crystal & case & functional & remark & kt² [%] \\
\hline
cadmium-doped wurtzite ZnS (41.7% of cation sites) & no applied stress, one SQS realization with cell contents Zn$_{28}$Cd$_{20}$S$_{48}$ & DFT (LDA) & not checked against measurements & 0.9 \\
wurtzite GaN co-doped with Be (8.33% of cation sites) and Hf (8.33% of cation sites) & no applied stress, one SQS realization with cell contents Ga$_{40}$Be$_{4}$Hf$_{4}$N$_{48}$ & DFT (LDA) & not checked against measurements & 2.6 \\